Simulation summary

With r²SCAN, we obtain for Li2Ca in #227 (DFT-r2SCAN optimised crystal structure) a ⟨v_F⟩ of 7.23 ×10⁵ m/s. With GGA-PBEsol, we obtain for LaCuPb in #194 (DFT-r2SCAN optimised crystal structure) a ⟨v_F⟩ of 4.94 ×10⁵ m/s. Calculations on HgTaS2 in #166 (DFT-r2SCAN optimised crystal structure) with r²SCAN (remark: without dispersion, so weakly bound layers or chains may lie too far apart; the lattice has imaginary phonons at 295 K in one or more functionals) yield a ⟨v_F⟩ of 5.89 ×10⁵ m/s. With HSE, we obtain for BaCd11 in I41/amd (r2SCAN structure) a ⟨v_F⟩ of 9.10 ×10⁵ m/s. Calculations on Sr3Rh8B6 in #69 (r²SCAN geometry, a < b < c setting) with r²SCAN with spin–orbit coupling yield a ⟨v_F⟩ of 4.74 ×10⁵ m/s. With GGA-PBEsol, we obtain for Heusler ScPd2In in #225 (DFT-r2SCAN optimised crystal structure) (remark: the lattice has imaginary phonons at 295 K in one or more functionals) a ⟨v_F⟩ of 6.65 ×10⁵ m/s. With HSE, we obtain for SrPtIn4 in #63 (r²SCAN geometry, a < c < b setting) a ⟨v_F⟩ of 9.52 ×10⁵ m/s. With LAK, we obtain for LuAuSi in P-6m2 (r2SCAN structure) a ⟨v_F⟩ of 6.43 ×10⁵ m/s.